Calculated properties

Ba2SrCaTi4O12 (I4/mmm), +2% biaxial strain in the (110) plane | LDA | ε_zz (z normal to the (110) plane): -1.372 %
HfZr₃O₈ (P-4m2), -1.5% equibiaxial strain in (110) | PBEsol | ε_zz (z normal to the (110) plane): 0.603 %
Al₈Co₄Sc (I4/mmm), -0.8% equibiaxial strain in (110) | PBEsol | ε_zz (z normal to the (110) plane): 0.471 %
AlTlF₄ (I4/mcm), +0.75% equibiaxial strain in (110) | PBEsol | ε_zz (z normal to the (110) plane): -0.174 %
NbTaN (P4/nmm), +2% equibiaxial strain in (110) | PBEsol | ε_zz (z normal to the (110) plane): -1.466 %
TiZrPb₂O₆ (I4/m), -1% equibiaxial strain in (110) | PBEsol | ε_zz (z normal to the (110) plane): 0.775 %
Al₄CuRu (P4/mmm), -0.75% equibiaxial strain in (110) | PBEsol | ε_zz (z normal to the (110) plane): 0.784 %
LiInO (P4/mmm), +3% equibiaxial strain in (110) | PBEsol | ε_zz (z normal to the (110) plane): -3.381 %
WHfO₄ (P4/mmm), +3% equibiaxial strain in (110) | PBEsol | ε_zz (z normal to the (110) plane): -1.866 %
Ba2ZrTiO6 (P4mm), -2% biaxial strain in the (110) plane | PBEsol | ε_zz (z normal to the (110) plane): 1.284 %
NiFeLi₂O₄ (I-4m2), -1.6% equibiaxial strain in (110) | PBEsol | ε_zz (z normal to the (110) plane): 0.929 %
Nb5Ge3 (I4/mcm), -1.5% biaxial strain in the (110) plane | PBE | ε_zz (z normal to the (110) plane): 1.119 %